Li3FeO4 (space group Cmmm) / r2SCAN+U / E_form -1.73 eV per atom
ThUPt₄ (space group P4/nmm) / r²SCAN / maximum local magnetic moment 1.84 Bohr magnetons / Js 0.00 T / absolute value of the spin polarization at EF 0.0 % / energy change from FM to the most stable non-FM ordering -223 meV per magnetic atom